Computed values

| crystal | system | theory | remark | binding energy (positive if bound) relative to interstitial F 8.8 Å into the Si0.5Ge0.5 (Fermi level at the VBM of Si0.5Ge0.5) [eV] | binding energy (positive if bound) relative to interstitial F 8.8 Å into the Si0.5Ge0.5 (Fermi level at mid-gap of Si0.5Ge0.5) [eV] | binding energy (positive if bound) relative to interstitial F 8.8 Å into the Si0.5Ge0.5 (Fermi level at the CBM of Si0.5Ge0.5) [eV] |
|---|---|---|---|---|---|---|
| Si_2Ge≡Ge• dangling bond with added F, near the SiO2/relaxed Si0.5Ge0.5(001) interface | at a depth of 1.4 Å in the Si0.5Ge0.5 from interface 1 | HSE | one site in one model; the site was built around H, so may be tight; a lower structure may be missing; not checked against measurements | 1.38 | 1.88 | 1.13 |